Within GGA-PBEsol, a neutral Mg interstitial (Mgᵢ) in Mg₅Al₉ (R3̄m) (56-atom supercell) is found to have a DOS near EF (about ±0.4 eV) of 0.400 states/eV per atom.

Within r2SCAN+D3(BJ)-ATM, Se substituting for Sb (Se_Sb) in ordered ZnSnP₁.₅Sb₀.₅ (C2) (1 of 4 replaced) (remark: doubtful: it includes the strain energy of another functional's geometry) is found to have a substitution energy E_sub of -0.20 eV.

Mg substituting for In (Mg_In) in ordered In₀.₅Ga₀.₅S₀.₅Se₀.₅ (P2/m) (1 of 8 replaced) was studied in HSE, where its computed largest energy gap near the Fermi level equals 1.285 eV and its computed energy gap between occupied and unoccupied states equals 0.000 eV.

A neutral Bi-site vacancy (V_Bi) in Pt₂BiSe₃ (R3̄m) (relative to the pure elements, supercell of 48 atoms) was studied in MACE-MPA-0 (machine-learned potential) (remark: doubtful: it includes the strain energy of another functional's geometry), where its formation energy equals -0.05 eV.